Simulation summary

Within HSE06@PBE, Al4 As1 P3 in Amm2 (-1% biaxial strain in the (001) plane) (remark: doubtful: the step to a band edge, which was taken from another method's bands, may not hold here) is found to have a calculated E_gap of 1.96 eV. Al1 As2 Ga1 in Pmc2_1 was studied in LDA, where its calculated E_gap equals 1.02 eV. Ga1 N3 Sc1 Y1 in P3m1 (on the lattice of YScAlN3) was studied in HSE06, where its calculated E_gap equals 1.83 eV. Within HSE06, ZrSe2 in P-3m1 is found to have a calculated E_gap of 0.63 eV. In the lab, it shows a band gap of 1.2 eV. O2 Si1 in P1 was studied in PBE, where its calculated E_gap equals 5.66 eV. In experiments on O2 Si1 (α-quartz, P3121), the band gap is 8.9 eV. Li2 O6 Sb1 Ta1 in P4/m was studied in GW (G0W0@PBEsol), where its calculated E_gap equals 3.25 eV. Ge2 Hf1 O6 Sn1 in I4mm (at 6 GPa) was studied in r2SCAN, where its calculated E_gap equals 1.84 eV. Cu1 Pb1 S2 in P4/mmm (on the lattice of PbCuSe2) was studied in PW91, where its calculated E_gap equals 0.00 eV.